{"compound": "F₆LiV", "space_group": "Fm-3m", "method": "GGA-PBE", "cell volume per atom [Å3/atom]": 14.4}
{"compound": "Ga₂Sn₃Ti₁₅", "space_group": "Cm", "method": "GGA-PBE", "cell volume per atom [Å3/atom]": 17.4}
{"compound": "HgO₄U", "space_group": "Cmmm", "method": "r²SCAN", "cell volume per atom [Å3/atom]": 15.5}
{"compound": "K2RhS2", "space_group": "Immm", "method": "HSE", "cell volume per atom [Å3/atom]": 24.4}